Simulation summary

When AlBN2 (space group P3m1) is calculated with DFT-PBEsol, the unit-cell edge length a is 2.851 Å, the c-axis length is 4.665 Å, the calculated density is 3.327 g/cc, the mean nearest-neighbour (NN) spacing is 1.641 Å, the shortest B–neighbor distance in the first coordination shell is 1.518 Å and the maximum first-shell bond length around boron is 1.518 Å.
When a nanosheet of ordered Hf0.5Ti0.5Se2 (uniaxial Δa/a0 = +4%, with a the shortest lattice vector) is calculated with DFT-PBE, the resulting in-plane strain in the transverse direction is -0.793 %.
When PtAl4 (space group #68) is calculated with LDA (VWN), the DOS near EF (about ±0.2 eV) is 0.384 states/eV per atom.
When Ag6ZnSi (space group #25) (+0.75% isotropic strain within the (001) plane) is calculated with DFT-r2SCAN, the DOS near EF (about ±0.2 eV) is 0.232 states/eV per atom, the E(ε) − E(0) is 0.828 meV atom⁻¹ and the mean in-plane normal stress in the tension-positive convention is 1.108 GPa.
When Hg6Si2O7 (space group #12) (under uniaxial strain of -0.5% in the [010] direction) is calculated with DFT-PBE, the electron band mass is 0.48 m₀.
We ran DFT-PBE on rutile-type vanadium(II) fluoride (+1% isotropic strain within the (001) plane) and found that its electron band mass is 0.55 m₀.
When ordered SnS1.25Se0.75 (space group #156) is calculated with DFT-r2SCAN (remark: doubtful: it includes the strain energy of another functional's geometry), the enthalpy of formation is -0.45 eV/atom.
When ordered AlAs0.75Sb0.25 (space group #38) (at the lattice parameters of Ga4As3Sb) is calculated with DFT-PBEsol, the mean nearest-neighbour (NN) spacing is 2.477 Å and the mean Al-site bond distance (CN = 4) is 2.505 Å.